First-principles data

Task: estimate the DFT-HSE06 result for Sr on Hf's site next to interstitial H in monoclinic HfO2 (P21/c) (charge 0, spin 1/2, about C1 symmetry, nucleus: Hf with 7 O at 1.97 to 2.32 Å, 2.1 Å from the atom with the most spin) (remark: this charge is never the stable one; the isotropic part lacks core polarization).
Answer: isotropic hyperfine coupling constant of ¹⁷⁷Hf -23.3 MHz and dipolar ¹⁷⁷Hf hyperfine coupling constant T (A∥ = a$_{iso}$ + 2T) -1.06 MHz